Within ωB97M(2)//PBE0-D3(BJ), the gas-phase reaction TeEt2 → TeEt + Et is found to have an enthalpy of bond dissociation at 298 K of 221.5 kJ mol⁻¹.
Within harmonic transition-state theory on optB88-vdW//rev-vdW-DF2, the reaction CH3CH(CH)NC(CH3)NCH(CH)CH3* + O* → CH3CH(C)NC(CH3)NCH(CH)CH3* + OH* on Co(0001) (remark: the same calculation in rev-vdW-DF2 missed its lab check on barriers) is found to have a base-10 logarithm of the per-site forward rate constant in s⁻¹ at 200 °C and unit coverages of -0.6, a base-10 logarithm of the per-site forward rate constant in s⁻¹ at 300 °C and unit coverages of 1.8, a base-10 logarithm of the per-site forward rate constant in s⁻¹ at 400 °C and unit coverages of 3.5 and a log₁₀(k_−1/s⁻¹), reverse step, per site with θ = 1 for each reacting adsorbate, T = 300 °C of 3.5.
Within scalar-relativistic r2SCAN, an isolated pair of neutral In and Ta atoms (lowest electronic state found, classical scattering by the repulsive part of the potential, by centre-of-mass energy) (remark: not checked against measurements) is found to have a diffusion cross section at 100 eV of 5.45 Å², a diffusion cross section at 300 eV of 3.50 Å², a diffusion cross section at 1000 eV of 2.02 Å² and a diffusion cross section at 3000 eV of 1.14 Å².
Within scalar-relativistic r2SCAN, an isolated pair of neutral Ti and Fe atoms (lowest electronic state found) is found to have an ε_HOMO(R = 1.1 Å) of -3.84 eV, an ε_HOMO(R = 1.2 Å) of -3.86 eV, an ε_HOMO(R = 1.3 Å) of -3.92 eV, an ε_HOMO(R = 1.4 Å) of -4.03 eV and an ε_HOMO(R = 1.5 Å) of -4.17 eV.
S substituting for Sc at the coincidence interface of Al3Sc(111) with Ti(0001) (one solute atom per 0.87 nm², matched at 1:4 surface cells, rotated by 0°, Ti strained by -1.6% and -1.6%) was studied in r2SCAN meta-GGA (remark: not checked against measurements; an idealized interface, with no sites tried inside the Ti; the conductor would break within itself first), where its free-surface segregation energy from a substitutional site in bulk Al3Sc (negative if bound) (solute on the Ti fracture surface) equals -3.62 eV.
Within r2SCAN + defect scattering theory, Nb-site Al (Al_Nb) in NbSi₂ (P6₂22, hexagonal) (remark: not checked against measurements) is found to have an average residual resistivity per at.% over crystal directions, dilute limit of 62.8 μΩ cm per at.%, a residual resistivity increase per at.% of defects along [100], dilute limit of 80.3 μΩ cm per at.% and a specific residual resistivity along the c axis (dilute limit) of 27.8 μΩ cm per at.%.
Within r2SCAN with HSE06 band edges, P in an interstitial position (Pᵢ) in B-Nb₂O₅ (C2/c, monoclinic) (Δμ_i = 0 for all elements, relative to the elemental phases) (remark: a lower state may be missing; an unsure finite-size correction; not checked against measurements) is found to have a midgap formation energy of -4.25 eV and a most stable charge state with the Fermi level at midgap of 5 e.
thermal ALD of Mo on Mo(110) from MoOF4, then AlH3(N(CH3)3) (doses: 10 Pa for 2 s then 100 Pa for 10 s, with 5 s purges) was studied in a mean-field microkinetic model on RPBE//rev-vdW-DF2 (worse than guessing on published processes) (remark: this model missed its lab check; some by-products' volatility is assumed; saturation is unsure, as dense layers rebuild the surface; no growth of Mo, with solid AlF3 favoured; that may be false, as this functional puts deposition too far uphill; the co-reactant alone keeps depositing its own metal), where its net Mo growth per cycle at 100 °C equals 0.00 atoms/nm².
gas-phase ligand exchange between WF₆ and Al(CH₃)₂Cl to form WClF₅ and Al(CH₃)₂F was studied in PW6B95-D3(BJ)//ωB97X-D3(BJ) (remark: not checked against measurements), where its 298 K enthalpy of the transition structure for elementary step 1 of 2 on the singlet PES relative to infinitely separated reactants equals -2.7 kJ mol⁻¹.
Tetrakis(dimethylamido)hafnium adsorbed on a full inhibitor layer of 2,2,6,6-tetramethyl-3,5-heptanedione (enol) (bound by Hthd → C11H19O2* + ½ H2; 1.9 per nm²) on clean Ru(0001) (simulation cell cross-section 1.57 nm²) was studied in r2SCAN+rVV10, where its closest approach of the molecule's Hf to any inhibitor H atom equals 3.16 Å, its z(Hf, precursor) − z(top heavy atom, undisturbed layer) equals 3.3 Å and its net charge of the adsorbed molecule by Bader charge analysis equals 0.01 e.
Pmmn Cu3Al(100) roughened by 0.5 monolayer of its own atoms on random lattice sites (mean of 2 samples, 92 Å² surface cell, with the a axis shorter than b) was studied in r2SCAN meta-GGA (remark: not checked against measurements), where its k∥-conserving fraction of electron reflection equals 0.37 and its share of reflected electrons that change band equals 0.61.
An O interstitial (Oᵢ) in monoclinic ZrO₂ (P2₁/c, monoclinic) (charge 0, at a 3-fold site of O, C1 symmetry, local vibrational mode: the only one, mainly a stretch of O-O) was studied in r2SCAN meta-GGA (remark: its lab check passed, but had no case like this), where its harmonic ¹⁶O → ¹⁸O isotope shift for the defect O atom equals -25.4 cm-1 and its ν_harm(¹⁸O) − ν_harm(¹⁶O) for substitution of one oxygen atom 1.48 Å from the O of the defect equals -26.3 cm-1.